DFT results

α-Al2O3 (R-3c), interstitial Al, charge -2, spin 1/2, about C3 symmetry; PBEsol on HSE06 geometries (remark: the state is in doubt); spin population summed over all Al atoms 0.65 electrons; spin population summed over all O atoms 0.35 electrons